DFT results

At the r²SCAN+rVV10 level, a surface O atom (bonded to H and Si, and to Al of the adsorbate; level with the adsorbate-free surface's top heavy atom) beside the adsorbed product of the step O-AlMe(OiPr)* + H → O-Al(OiPr)* + CH4 (earlier: AlMe2(OiPr) monomer binds at O-H and loses Me as CH4) on α-cristobalite SiO2(101) with 4.9 single silanols per nm² (coverage 0.61 per nm²) (remark: the product may have lower forms) shows a length of the O–H bond of 0.97 angstrom, a length of the O–Si bond of 1.69 angstrom and an O–Al bond length to the adsorbate of 2.00 angstrom.